First-principles data

Q: What does PBE+U give for Ca3ZnF8 (space group Cmmm) (-1.2% biaxial strain in the (100) plane) (remark: doubtful: it includes the strain energy of another functional's geometry)?
A: The E(ε) − E(0) is 6.210 meV per atom.

Q: What does SevenNet-l3i5+D3(BJ) (machine-learned potential) give for Mg2SbI (space group R3m)?
A: The frequency of the lowest Γ-point optical mode (negative values denote imaginary frequencies) is 30.88 cm⁻¹.

Task: estimate the MACE-MPA-0 (machine-learned potential) result for monoclinic ScCu2GaO4 (space group C2/m, #12) (remark: without LO-TO splitting).
Answer: highest Γ-point phonon frequency 647 cm⁻¹

Task: estimate the vdW-DF-cx result for hexagonal cesium titanium trichloride (space group P6_3/mmc, #194) ((0001) biaxial strain, ε = -0.5%) (remark: doubtful: the k-mesh, or the interpolation on it, may be too coarse).
Answer: net magnetic moment μ 0.23 μB per atom

Q: What does SevenNet-0 (machine-learned potential) give for cubic Ti3Mn (space group Pm-3m, #221)?
A: The average volume per atom is 15.3 Å³ per atom.

Q: What does WC give for tetragonal Hf2TiC3 (space group I4/mmm, #139)?
A: The formation energy per atom is -0.99 eV atom⁻¹.

Q: What does GGA-PBEsol give for Mg3S2Se (space group P-6m2)?
A: The directionally averaged hole effective mass (harmonic mean) is 0.511 m0.

Q: What does PET-MAD-S 1.6 (machine-learned potential) give for Ga5AlN4P2 (space group P3m1)?
A: The bulk elastic modulus is 139 GPa.

Q: What does GGA-PBE give for KCoNiIn9 (space group P-6m2)?
A: The average volume per atom is 24.7 Å³ per atom.

Q: What does r²SCAN give for YSc3InN5 (space group Imm2) (at 5 GPa)?
A: The longest N–neighbour distance in the first coordination sphere is 2.371 Å and the ΔV/V is -2.416 %.

Task: estimate the GGA-PBE result for orthorhombic Li5PS4Cl2 (space group Amm2, #38) (+0.75% uniaxial deformation along [010]).
Answer: CBM effective mass 1.25 m0

Task: estimate the GGA-PBE result for rhombohedral Tl6WO6 (space group R-3, #148).
Answer: average volume per atom 24.2 Å³ per atom

Task: estimate the GGA-PBEsol result for monoclinic Bi2TaNbO8 (space group Pm, #6).
Answer: cell length a 4.560 Å, unit cell dimension b 3.213 Å, cell parameter along the c axis 11.40 Å, density 8.152 g/cc, mean NN distance 2.046 Å and angle β between the conventional lattice vectors a and c 90.11 degrees

Q: What does SevenNet-0 (machine-learned potential) give for monoclinic W2GeSi3 (space group C2/m, #12)?
A: The frequency of the lowest Γ-point optical mode (negative values denote imaginary frequencies) is 66.04 cm⁻¹.

Q: What does GGA-PBEsol give for orthorhombic BaPb (space group Cmcm, #63) ((001) biaxial strain, ε = +0.8%)?
A: The average volume per atom is 40.7 Å³ per atom.

Q: What does SevenNet-0 (machine-learned potential) give for orthorhombic TaNb3O8 (space group Cmmm, #65) (-0.5% uniaxial deformation along [001])?
A: The E(ε) − E(0) is 0.119 meV per atom and the uniaxial stress σ (positive in tension) is -0.639 GPa.